Calculated properties

PBEsol on r2SCAN+rVV10 geometries run on freestanding (100)-oriented monoclinic HfO2 (P21/c) thin film with a thickness of 6 cation layers, with 2 × (O replaced by NH) on each face per 27 Å² cell (remark: not checked against measurements) finished: surface formation energy (mean of both faces, relative to the crystal and free NH3 and H2O at 0 K) = 2.67 J m-2, energy measured from bulk monoclinic (P21/c) and reservoirs of free NH3 and H2O at 0 K = 754.7 meV per cation, formation energy per NH replacing one O of the pristine slab, using NH3 and producing H2O (negative if favorable) = 0.723 eV
one-shot HSE06 on r2SCAN+rVV10 orbitals and geometries run on a free-standing (100) film of 6 cation layers cut from antipolar orthorhombic (Pbca) ZrO2, indexed on a 10.1 × 5.3 × 5.1 Å cell, with 2 H2O taken up on each face per 27 Å² cell (remark: the same calculation in r2SCAN+rVV10 missed its lab check) finished: surface formation energy (mean of both faces, relative to the crystal and free H2O at 0 K) = -0.03 J m-2, reaction energy per H2O taken up by the bare film (negative if exothermic) = -1.494 eV